{"formula": "dyscrasite (Ag3Sb)", "sg": "Pmm2, No. 25", "xc": "r²SCAN", "electric field gradient V_zz at Sb [×10²¹ V/m²]": 11.6, "EFG asymmetry (Sb)": 0.78, "magnitude of C_Q(Sb) [MHz]": 152, "maximum antimony nuclear quadrupole resonance (NQR) frequency [MHz]": 41.6}
{"formula": "Ag2HgSiTe2Se2", "sg": "C2, No. 5", "xc": "r2SCAN+rVV10", "electric field gradient V_zz at Ag [×10²¹ V/m²]": -6.76, "EFG asymmetry (Ag)": 0.70, "electric field gradient V_zz at Si [×10²¹ V/m²]": -1.04, "EFG asymmetry (Si)": 0.48, "electric field gradient V_zz at Te [×10²¹ V/m²]": -38.2, "EFG asymmetry (Te)": 0.80}
{"formula": "CuAuSe2", "sg": "C2/m, No. 12", "xc": "r2SCAN+rVV10", "electric field gradient V_zz at Cu [×10²¹ V/m²]": -1.49, "EFG asymmetry (Cu)": 0.87, "magnitude of C_Q(Cu) [MHz]": 7.93, "maximum copper nuclear quadrupole resonance (NQR) frequency [MHz]": 4.44, "electric field gradient V_zz at Se [×10²¹ V/m²]": 12.3, "EFG asymmetry (Se)": 0.13}
{"formula": "SrAu4In4", "sg": "P42/nmc, No. 137", "xc": "r²SCAN", "electric field gradient V_zz at Sr [×10²¹ V/m²]": -3.83, "EFG asymmetry (Sr)": 0.00, "magnitude of C_Q(Sr) [MHz]": 28.2, "maximum strontium nuclear quadrupole resonance (NQR) frequency [MHz]": 4.70, "electric field gradient V_zz at In [×10²¹ V/m²]": 4.25, "EFG asymmetry (In)": 0.39}
{"formula": "K2NaCoH6", "sg": "Fm-3m, No. 225", "xc": "r²SCAN", "electric field gradient V_zz at K [×10²¹ V/m²]": 0.00, "electric field gradient V_zz at Na [×10²¹ V/m²]": 0.00, "electric field gradient V_zz at Co [×10²¹ V/m²]": 0.00, "electric field gradient V_zz at H [×10²¹ V/m²]": 1.07, "EFG asymmetry (H)": 0.00, "magnitude of C_Q(H) [MHz]": 0.074}
{"formula": "La8ZnBi5", "sg": "I-4, No. 82", "xc": "r2SCAN+rVV10", "electric field gradient V_zz at Zn [×10²¹ V/m²]": -2.00, "EFG asymmetry (Zn)": 0.00, "magnitude of C_Q(Zn) [MHz]": 5.89, "maximum zinc nuclear quadrupole resonance (NQR) frequency [MHz]": 1.77}
{"formula": "C6H8O6U", "sg": "P-1", "xc": "r2SCAN+rVV10", "electric field gradient V_zz at U [×10²¹ V/m²]": 102, "EFG asymmetry (U)": 0.04}
{"formula": "RaHgAs2O7", "sg": "P-1, No. 2", "xc": "r²SCAN", "electric field gradient V_zz at Ra [×10²¹ V/m²]": 16.7, "EFG asymmetry (Ra)": 0.87}
{"formula": "LuSeAt", "sg": "Pmmn, No. 59", "xc": "r2SCAN+rVV10", "electric field gradient V_zz at Lu [×10²¹ V/m²]": -0.81, "EFG asymmetry (Lu)": 0.09, "magnitude of C_Q(Lu) [MHz]": 68.3, "maximum lutetium nuclear quadrupole resonance (NQR) frequency [MHz]": 14.6, "electric field gradient V_zz at Se [×10²¹ V/m²]": 1.65, "EFG asymmetry (Se)": 0.58}
{"formula": "In2AlAsSe3", "sg": "Cm, No. 8", "xc": "r2SCAN+rVV10", "electric field gradient V_zz at Al [×10²¹ V/m²]": -1.78, "EFG asymmetry (Al)": 0.87, "magnitude of C_Q(Al) [MHz]": 6.32, "maximum aluminum nuclear quadrupole resonance (NQR) frequency [MHz]": 1.71, "electric field gradient V_zz at As [×10²¹ V/m²]": 7.88, "EFG asymmetry (As)": 0.71}
{"formula": "SrMg5Ir2", "sg": "Immm, No. 71", "xc": "r²SCAN", "electric field gradient V_zz at Sr [×10²¹ V/m²]": 7.98, "EFG asymmetry (Sr)": 0.02, "magnitude of C_Q(Sr) [MHz]": 58.8, "maximum strontium nuclear quadrupole resonance (NQR) frequency [MHz]": 9.81}
{"formula": "Zr3TeI7", "sg": "P3m1, No. 156", "xc": "r2SCAN+rVV10", "electric field gradient V_zz at Zr [×10²¹ V/m²]": -4.40, "EFG asymmetry (Zr)": 0.16, "magnitude of C_Q(Zr) [MHz]": 18.7, "maximum zirconium nuclear quadrupole resonance (NQR) frequency [MHz]": 5.59, "electric field gradient V_zz at Te [×10²¹ V/m²]": -0.012, "EFG asymmetry (Te)": 0.00}
{"formula": "C11H9N5S", "sg": "P-1", "xc": "r2SCAN+rVV10", "electric field gradient V_zz at S [×10²¹ V/m²]": 21.8, "EFG asymmetry (S)": 0.69, "magnitude of C_Q(S) [MHz]": 36.5, "maximum sulfur nuclear quadrupole resonance (NQR) frequency [MHz]": 19.6}
{"formula": "Y5Rh2Ge", "sg": "I4/mcm", "xc": "r²SCAN", "electric field gradient V_zz at Rh [×10²¹ V/m²]": -6.77, "EFG asymmetry (Rh)": 0.54, "electric field gradient V_zz at Ge [×10²¹ V/m²]": -0.86, "EFG asymmetry (Ge)": 0.00, "magnitude of C_Q(Ge) [MHz]": 4.07, "maximum germanium nuclear quadrupole resonance (NQR) frequency [MHz]": 0.678}
{"formula": "SrCuScTeS2", "sg": "Cmcm, No. 63", "xc": "r²SCAN", "electric field gradient V_zz at Te [×10²¹ V/m²]": 8.66, "EFG asymmetry (Te)": 0.04, "electric field gradient V_zz at S [×10²¹ V/m²]": 2.89, "EFG asymmetry (S)": 0.81, "magnitude of C_Q(S) [MHz]": 4.84, "maximum sulfur nuclear quadrupole resonance (NQR) frequency [MHz]": 2.68}
{"formula": "SmNiAs", "sg": "P-6m2, No. 187", "xc": "r²SCAN", "electric field gradient V_zz at Ni [×10²¹ V/m²]": 5.20, "EFG asymmetry (Ni)": 0.00, "magnitude of C_Q(Ni) [MHz]": 20.4, "maximum nickel nuclear quadrupole resonance (NQR) frequency [MHz]": 10.2, "electric field gradient V_zz at As [×10²¹ V/m²]": -3.04, "EFG asymmetry (As)": 0.00}
{"formula": "C38H22Br2N2O6Zn", "sg": "P-1, No. 2", "xc": "r2SCAN+rVV10", "electric field gradient V_zz at N [×10²¹ V/m²]": -7.34, "EFG asymmetry (N)": 0.22, "magnitude of C_Q(N) [MHz]": 3.63, "maximum nitrogen nuclear quadrupole resonance (NQR) frequency [MHz]": 2.92, "electric field gradient V_zz at Zn [×10²¹ V/m²]": 4.59, "EFG asymmetry (Zn)": 0.52}
{"formula": "Sc4FeAg3", "sg": "P4/mmm, No. 123", "xc": "r²SCAN", "electric field gradient V_zz at Fe [×10²¹ V/m²]": 1.30, "EFG asymmetry (Fe)": 0.00}
{"formula": "Ti2N2S", "sg": "P63/mmc", "xc": "r²SCAN", "electric field gradient V_zz at Ti [×10²¹ V/m²]": 1.81, "EFG asymmetry (Ti)": 0.00, "magnitude of C_Q(Ti) [MHz]": 10.8, "maximum titanium nuclear quadrupole resonance (NQR) frequency [MHz]": 2.32, "electric field gradient V_zz at N [×10²¹ V/m²]": -0.19, "EFG asymmetry (N)": 0.00}
{"formula": "Cs2Al2ZrMo6O24", "sg": "P-1, No. 2", "xc": "r²SCAN", "electric field gradient V_zz at Cs [×10²¹ V/m²]": 5.28, "EFG asymmetry (Cs)": 0.46, "magnitude of C_Q(Cs) [MHz]": 0.438, "maximum cesium nuclear quadrupole resonance (NQR) frequency [MHz]": 0.092, "electric field gradient V_zz at Zr [×10²¹ V/m²]": 1.56, "EFG asymmetry (Zr)": 0.26}
{"formula": "CaLaCu4Si2", "sg": "P-6m2, No. 187", "xc": "r²SCAN", "electric field gradient V_zz at Ca [×10²¹ V/m²]": -2.13, "EFG asymmetry (Ca)": 0.00, "magnitude of C_Q(Ca) [MHz]": 2.10, "maximum calcium nuclear quadrupole resonance (NQR) frequency [MHz]": 0.451, "electric field gradient V_zz at La [×10²¹ V/m²]": -8.19, "EFG asymmetry (La)": 0.00}
{"formula": "SrLa2P2N6", "sg": "P-1, No. 2", "xc": "r²SCAN", "electric field gradient V_zz at Sr [×10²¹ V/m²]": -6.02, "EFG asymmetry (Sr)": 0.84, "magnitude of C_Q(Sr) [MHz]": 44.4, "maximum strontium nuclear quadrupole resonance (NQR) frequency [MHz]": 6.96, "electric field gradient V_zz at La [×10²¹ V/m²]": -8.41, "EFG asymmetry (La)": 0.96}
{"formula": "Na2AgSnBr5", "sg": "Cmc21", "xc": "r2SCAN+rVV10", "electric field gradient V_zz at Ag [×10²¹ V/m²]": 7.25, "EFG asymmetry (Ag)": 0.94, "electric field gradient V_zz at Sn [×10²¹ V/m²]": -6.03, "EFG asymmetry (Sn)": 0.14}
{"formula": "K3Bi2V3O12", "sg": "C2/c", "xc": "r²SCAN", "electric field gradient V_zz at Bi [×10²¹ V/m²]": -27.1, "EFG asymmetry (Bi)": 0.13, "magnitude of C_Q(Bi) [MHz]": 276, "maximum bismuth nuclear quadrupole resonance (NQR) frequency [MHz]": 46.0}